First-principles data

In3Ga3As5Sb (Pmm2), Bi_Sb defect, substituted fraction x = 1/4
functional: PBEsol
ΔE_sub: 0.44 eV

In6PAs5 (R3), O substituting for As (site 2 of 3), 1 in 20
functional: r2SCAN+D3(BJ)
remark: doubtful
ΔE_sub: -0.65 eV

IrGa4Al (I4/mcm), Li_Ga defect, substituted fraction x = 1/16
functional: SOGGA
remark: doubtful
ΔE_sub: 0.13 eV

In3Ga3P2As4 (P3m1), Cd_In defect (next to 4 P), substituted fraction x = 1/9
functional: r2SCAN
ΔE_sub: 0.99 eV

AlAs (P42/mnm), Sn substituting for As, 1 in 16
functional: optB88-vdW
remark: doubtful: it includes the strain energy of another functional's geometry
ΔE_sub: 2.28 eV

B1 yttrium nitride, La_Y defect, substituted fraction x = 1/27
functional: LDA
remark: doubtful: it includes the strain energy of another functional's geometry
ΔE_sub: 1.76 eV

tetragonal SrTiO3 (I4/mcm), W substituting for Sr, 1 in 8
functional: r2SCAN
ΔE_sub: 9.05 eV

Al6P2As3Sb (P3m1), S_As defect (site 3 of 3), substituted fraction x = 1/9
functional: HSE06
remark: doubtful: it includes the strain energy of another functional's geometry
ΔE_sub: 0.71 eV

Sc4Hf3ZrN8 (R-3m), C substituting for N (next to 2 Hf, 3 Sc and 1 Zr), 1 in 16
functional: HSE06
remark: doubtful: it includes the strain energy of another functional's geometry
ΔE_sub: 1.73 eV

Au5Sn (R32), In substituting for Sn, 1 in 4
functional: MACE-MPA-0 (machine-learned potential)
ΔE_sub: -0.31 eV

majindeite (Mg2Mo3O8), Ta_Mo defect, substituted fraction x = 1/6
functional: r2SCAN
remark: doubtful: it includes the strain energy of another functional's geometry
ΔE_sub: -1.68 eV

RbNaS (P4/nmm), Ag substituting for Na, 1 in 8
functional: HSE06
remark: doubtful: it includes the strain energy of another functional's geometry
ΔE_sub: 1.36 eV

Li2Tl (Cmcm), Pb_Tl defect, substituted fraction x = 1/12
functional: SevenNet-0 (machine-learned potential)
ΔE_sub: -0.24 eV

SrIr2Ge2 (I4/mmm), Pt_Ir defect, substituted fraction x = 1/10
functional: AM05
remark: doubtful: it includes the strain energy of another functional's geometry
ΔE_sub: -0.23 eV

In4Au3SnBi (P3m1), Pb_In defect (site 2 of 4), substituted fraction x = 1/16
functional: r2SCAN
ΔE_sub: 0.37 eV

Sc12InAl3 (P4/mmm), Tl substituting for Al (site 2 of 2), 1 in 6
functional: r2SCAN+SOC
remark: doubtful: it includes the strain energy of another functional's geometry
ΔE_sub: 0.00 eV